DFT results

crystal, system, theory, remark, stable charge state across the Si₀.₇₅Ge₀.₂₅ band gap [e]
interstitial O near SiO₂ on Si-strained Si₀.₇₅Ge₀.₂₅(110), "0.6 Å into the Si0.75Ge0.25 from interface 1, bonded to 2 Si at charge 0", r²SCAN, one site in one model; shallow levels aren't counted, 0.00